We ran PBEsol on r²SCAN geometries on rhenium in place of an titanium atom in amorphous Ti42Si8N50 (mean across local environments, one per site) (remark: not checked against measurements; a learned potential made the glass; sites were chosen for an easy hop of the host's atom) and found that its binding energy to a neighboring Ti vacancy (positive = attractive) is 0.31 eV.

We ran RPBE on Mn-segregated Ir(111)/TiN(001) coincidence interface (Γ = 1/1.02 atoms/nm², 16:11 interface supercell, twisted by 4.3°, TiN lattice strained 3.6% and 0.3%) (remark: the same calculation in r2SCAN missed its lab check; an idealized interface, with no sites tried inside the TiN) and found that its Rice-Wang strengthening energy per solute atom (positive = strengthening, negative = embrittling), solute remaining on the TiN surface is 2.93 eV.

We ran HSE06 on a pair made of substitutional gold and a vanadium interstitial in diamond cubic Si (overall spin moment 2 μB when the defect charge is 0, 3 μB when it is -1) (remark: such values missed their lab check) and found that its E_rel (q = 0, from the q = -1 geometry) is 0.09 eV, its dimensionless Huang–Rhys coupling constant S for the defect relaxing in charge state 0 from its charge -1 geometry is 4.7, its effective mode energy in charge state 0, one-dimensional 0/-1 configuration coordinate is 20 meV, its E_rel (q = -1, from the q = 0 geometry) is 0.12 eV, its dimensionless Huang–Rhys coupling constant S for the defect relaxing in charge state -1 from its charge 0 geometry is 5.4 and its effective mode energy in charge state -1, one-dimensional 0/-1 configuration coordinate is 22 meV.

We ran r²SCAN on HSE06 geometries on the Mn_Ga–V_N pair in wurtzite GaN in No. 186 (charge +2, spin 3/2, about Cs symmetry, nucleus: Mn with 3 N at 1.90 to 1.91 Å, part of the defect and with the most spin) (remark: not checked against measurements; may be spin-contaminated) and found that its e²Qq/h (⁵⁵Mn) is -84.2 MHz.

When the elementary step Ni(CH2CHCH2)2* → Ni(CH2CHCH2)(CH2CHCH)* + H* on NiAl(110) (Al/Ni termination, CH3CH(CH2)CH3 precoverage 2.1 nm⁻²) (lateral cell area: 0.94 nm²) is calculated with harmonic transition-state theory on r²SCAN+rVV10//rev-vdW-DF2 (remark: the same calculation in rev-vdW-DF2 missed its lab check on clean surfaces' barriers; may be too fast, as any rise to the separated fragments isn't counted), the log₁₀ of the forward rate constant kf (s⁻¹) at 200 °C is 8.1, the log₁₀ of the forward rate constant kf (s⁻¹) at 300 °C is 9.1, the log₁₀ of the forward rate constant kf (s⁻¹) at 400 °C is 9.7 and the log10 of the reactive sticking probability at 300 °C, assuming no blocking by the layer is 0.0.

We ran LAK on r²SCAN geometries on an O atom (bonded to 1 In and 2 Ga; 3.48 Å from the defect) at interstitial H (charge -1; as a hydroxyl; nearest metals Ga at 2.4 Å, In at 2.7 Å, Ga at 3.0 Å, Ga at 3.3 Å and Ga at 3.4 Å) in amorphous In-Ga-Zn oxide (In:Ga:Zn = 1:4:1) (remark: such values missed their lab check; a learned potential made the glass; metals trap two of the electrons, and in HSE06 such forms are almost never as stable as charge +1; includes a lasting rearrangement of the glass) and found that its oxygen-17 quadrupolar coupling C_Q is 5.44 MHz.

We ran r²SCAN on r²SCAN+rVV10 geometries on an N atom (bonded to 2 C and W, and to Si of the surface; one of 2 alike) of intact adsorbed W(NtBu)2(NMe2)2 on clean β-Si3N4(0001) surface (θ = 0.67 nm⁻²) (remark: the surface is metastable, as it has a lower form; partly dissociated, with a bond stretched by over 18%) and found that its ground-state Bader charge of N is -1.43 e, its Bader charge of N with the core hole (hole charge included) is -1.31 e, its Bader electron gain ΔN of the adsorbate in response to core ionization (overestimates the transferred charge) is 0.24 and its initial-state N 1s CLS range over like atoms (max − min) is 0.29 eV.

When an ordered monolayer of the alkyne C12H5F17 (R-C≡CH → RCC* + ½ H2, R = 1H,1H,2H,2H-perfluorodecyl) on clean Ni(111) is calculated with r²SCAN+rVV10 on rev-vdW-DF2 geometries (remark: not checked against measurements; a small difference, which magnifies errors), the reaction energy ΔEr per molecule inserted into the monolayer (from 2.40 to 2.75 molecules/nm², negative if downhill) is -2.8 eV and the reaction energy ΔEr per molecule inserted into the monolayer (from 2.75 to 3.21 molecules/nm², negative if downhill) is -4.2 eV.